Compound & Symmetry & System & Theory & Remark & Result \\
\hline
amorphous SiO2 with 4.1 OH groups/nm² & - & C atom (in C10H31N5Ta; bonded to 3 H and N; one of 10 alike) of reacted Ta(NMe2)5 (turned into C10H31N5Ta (with H from the slab, on O)), coverage = 0.69/nm2 & r²SCAN ΔSCF on r²SCAN+rVV10 geometries & not checked against measurements; one small patch, and a learned potential made the glass; the surface is metastable, as it has a lower form; other products may be lower & core-level C 1s binding-energy shift (relative to C bonded to 3 H and N in gaseous Ta(NMe2)5) -0.02 eV \\
Si dangling bond back-bonded to three O atoms near the interface of SiO2 on Si0.5Ge0.5(001) strained to Si & - & 3.6 Å into the amorphous SiO2 from interface 2, total charge 0, reaction: Si-H + HCl → Si-Cl + H2 & HSE06 & one path at one site in one model; not checked against measurements & forward barrier 1.66 eV \\
monoclinic HfO2 & P21/c & C on O's site next to W on Hf's site, charge -2, spin 1, on the O site with 4 Hf at a mean 2.20 Å, about C1 symmetry, nucleus: Hf with 6 O at 2.08 to 2.30 Å and 1 C at 2.10 Å, 3.88 Å from the atom with the most spin & HSE06 & hardly checked against measurements for such a metal; the isotropic part lacks core polarization & principal ¹⁷⁷Hf hyperfine value (smallest in size) 10.1 MHz; principal ¹⁷⁷Hf hyperfine value (middle in size) 10.7 MHz; principal ¹⁷⁷Hf hyperfine value (largest in size) 14.4 MHz \\
N replacing O near the interface of an amorphous Al2O3 layer on amorphous InGaZnO4 & - & 2.5 Å into the a-InGaZnO4 from interface 1 & TASK & one site in one model; a metastable level in HSE06; the glass itself may hold the carrier; includes a wider rearrangement of the stack; its depth differs with its charge; the same calculation in HSE06 missed its lab check & transition level above valence band of amorphous InGaZnO4 (+4/+3) 1.95 eV \\
P21/c monoclinic phase of Hf0.75Zr0.25O2 with Ge dopants occupying 6.25% of cation sites & - & stress-free, Hf23Zr7Ge2O64 SQS supercell, one configuration & LDA & not checked against measurements & energy relative to the polar Pca21 phase -43.6 meV per formula unit \\
shorted capacitor of wurtzite Al0.67Sc0.33N (0001) on Mo(110) and under Ru(0001) & - & 8 cation planes thick, ordered alloy with zigzag chains of the rarer cation, bcc Mo and hcp Ru strained to fit the film, abrupt single-domain model, at the bottom electrode & TASK on r²SCAN+rVV10 geometries & the same calculation in r2SCAN+rVV10 missed its lab check; includes any change in the interface's bonding & change in the electron barrier on polarization switching (pointing away from the electrode minus toward it) -0.32 eV \\
gas-phase ion-pair formation e⁻ + SiCl3(iPr-amd) → SiCl3⁻ + iPr-amd⁺ (rearranged) + e⁻ & - & iPr-amd: N,N'-diisopropylacetamidinato & r²SCAN-D4//ωB97X-D3(BJ) & not checked against measurements & thermochemical threshold energy at 0 K 6.89 eV \\
Pt/1T-ZrS2 monolayer (single adatom) & - & - & transition-state theory on HSE06//r²SCAN+rVV10 with r²SCAN+rVV10's prefactor & the same calculation in r2SCAN+rVV10 missed its lab check on barriers & rate per path of hopping in the easiest direction (25 °C) 3.7 s⁻¹; rate per path of hopping in the easiest direction (100 °C) 870 s⁻¹; rate per path of hopping in the easiest direction (250 °C) 440000 s⁻¹; rate per path of hopping in the easiest direction (400 °C) 1.4e+07 s⁻¹ \\